DFT results

MnSO4 (I41/amd) by r2SCAN+U → mass per unit volume 3.76 g/cc, ΔE vs. competing phases 45 meV atom⁻¹ [measured: MnSO4 (α, Cmcm): density = 3.46 g/cm³ (X-ray density, from lattice constants)]
Hg3TaSe2F6 (P-3m1) by r2SCAN+rVV10 → mass per unit volume 6.87 g/cc, ΔE vs. competing phases 51 meV atom⁻¹, cohesive energy (E<sub>coh</sub>) 3.79 eV/atom, density of states at the Fermi level 0.44 per eV per atom
Br<sub>8</sub>PdTe (C2/m, monoclinic) by r2SCAN+rVV10 → mass per unit volume 4.65 g/cc, ΔE vs. competing phases 37 meV atom⁻¹, cohesive energy (E<sub>coh</sub>) 2.18 eV/atom
La<sub>2</sub>NiSb<sub>2</sub> (P6<sub>3</sub>/mmc, hexagonal) by DFT (r2SCAN) → mass per unit volume 6.84 g/cc, ΔE vs. competing phases 51 meV atom⁻¹, cohesive energy (E<sub>coh</sub>) 4.70 eV/atom, density of states at the Fermi level 0.16 per eV per atom
LiPtAs (P213) by DFT (r2SCAN) → mass per unit volume 8.26 g/cc, cohesive energy (E<sub>coh</sub>) 3.90 eV/atom, density of states at the Fermi level 0.28 per eV per atom
AsK<sub>2</sub>Li (Cmcm, orthorhombic) by DFT (r2SCAN) → mass per unit volume 2.19 g/cc, ΔE vs. competing phases -2 meV atom⁻¹, cohesive energy (E<sub>coh</sub>) 2.13 eV/atom
IrSbI (P21/c) by DFT (r2SCAN) → mass per unit volume 10.38 g/cc, ΔE vs. competing phases 355 meV atom⁻¹, cohesive energy (E<sub>coh</sub>) 3.60 eV/atom, density of states at the Fermi level 0.41 per eV per atom
CaCsSb (P4/nmm, tetragonal) by DFT (r2SCAN) → mass per unit volume 3.74 g/cc, ΔE vs. competing phases -132 meV atom⁻¹, cohesive energy (E<sub>coh</sub>) 2.80 eV/atom
FeO<sub>3</sub>V (R-3, rhombohedral) by DFT (r2SCAN) → mass per unit volume 5.16 g/cc, ΔE vs. competing phases 0 meV atom⁻¹, cohesive energy (E<sub>coh</sub>) 5.76 eV/atom, density of states at the Fermi level 0.21 per eV per atom
CaMn<sub>6</sub>O<sub>12</sub> (P-1, triclinic) by r2SCAN+U → mass per unit volume 3.60 g/cc, ΔE vs. competing phases 50 meV atom⁻¹
huntite-type gadolinium chromium borate by DFT (r2SCAN) → mass per unit volume 4.67 g/cc, ΔE vs. competing phases 7 meV atom⁻¹, cohesive energy (E<sub>coh</sub>) 6.38 eV/atom
CaLiN (Pnma, orthorhombic) by DFT (r2SCAN) → mass per unit volume 2.39 g/cc, ΔE vs. competing phases -37 meV atom⁻¹, cohesive energy (E<sub>coh</sub>) 3.59 eV/atom